Computed values

Calculations on TiZr2Si3O12 [P2] with SCAN (remark: doubtful: it includes the strain energy of another functional's geometry) yield an energy of mixing from TiSiO4 and ZrSiO4 in the P2 structure of -13.43 meV/atom.